Ir₅InGa₄ (#123)
functional: r2SCAN+D3(BJ)
V/N: 14.3 Å^3/atom

YAuSi (P63mc), neutral Au vacancy, 24-atom cell
functional: WC
density of states within about 0.4 eV of the Fermi energy: 0.468 states/eV per atom

YZrCu₄Si₄ (#123), Fe at the Cu position, 12.5% Fe
functional: r2SCAN
density of states within about 0.4 eV of the Fermi energy: 0.256 states/eV per atom
spin polarization ratio near the Fermi energy: -8.34 %
largest local spin magnetic moment μ_spin: 1.822 μB

Ba₅Se₄Te (#71), (100) slab, 9.4 Å film
functional: HSE06
computed smallest valence-to-conduction band gap at the same k-point: 2.620 eV

orthorhombic RuB₂, (110) slab, 7.3 Å film
functional: r2SCAN
surface energy: 2.20 J/m2

TlAu3O6 (C2/m), Mn substituting for Au (site 2 of 2), 1 in 9
functional: r2SCAN
total spin magnetic moment of the cell: 4 μB
largest local spin magnetic moment μ_spin: 3.330 μB

MgZn₃SeTe₃ (#8), (010) slab, 8.5 Å film
functional: BEEF-vdW
ionization energy: 5.73 eV

tetragonal CeC2 (I4/mmm)
functional: HSE06
density of states within about 0.2 eV of the Fermi energy: 0.565 states/eV per atom
mean Fermi velocity ⟨vF⟩: 3.756 10⁵ m/s

NbW₄S₅Se₅ (#8), two-dimensional crystal, 2 layers
functional: r2SCAN+D3(BJ)
remark: doubtful
work function φ: 5.68 eV

Ba₂Sc₂O₅ (#55)
functional: N12-SX
computed widest band gap in the vicinity of the Fermi level: 4.252 eV
computed E_LUMO − E_HOMO: 4.252 eV

TiIr₂Al₈ (#71), Au at the Ir position, 1 in 6
functional: r2SCAN
density of states within about 0.4 eV of the Fermi energy: 0.236 states/eV per atom

theta-Al2O3 (C2/m), Fe substituting for Al (4-fold site), 1 in 16
functional: HSE06
computed widest band gap in the vicinity of the Fermi level: 4.452 eV
computed E_LUMO − E_HOMO: 4.452 eV
total spin magnetic moment of the cell: 5 μB
largest local spin magnetic moment μ_spin: 3.953 μB
experiment: undoped Al2O3 (θ, C2/m): band gap 7.4 eV

BeCd3S4 (I-42m), (100) surface, 8.4 Å film
functional: PBEsol
surface energy: 1.13 J/m2

In4Al3As2Sb5 (Cm), Mg substituting for In (site 3 of 4), 1 in 12
functional: r2SCAN
substitution energy E_sub: 0.10 eV

CdZn₃Te₄ (#160), (112̄0) slab, 8.7 Å film
functional: HSE06
⟨dNN⟩: 2.638 Å
z_max − z_min of the slab's atomic positions: 7.517 Å
minimum atomic pair distance r_min: 2.600 Å

TiAl2 (Cmmm), V substituting for Al (site 1 of 3), 1 in 24
functional: r2SCAN+rVV10
density of states within about 0.4 eV of the Fermi energy: 0.494 states/eV per atom
spin polarization ratio near the Fermi energy: -3.48 %
largest local spin magnetic moment μ_spin: 1.178 μB